Simulation summary

At the RPBE level, Ru substituting for Ni at the Σ7 (321)[-111] symmetric tilt grain boundary in CsCl-type NiAl (one segregated atom for every 0.92 nm² of boundary) (remark: not checked against measurements) shows a minimum segregation energy over all sites, relative to a substitutional site in bulk NiAl (negative if bound) of -0.08 eV.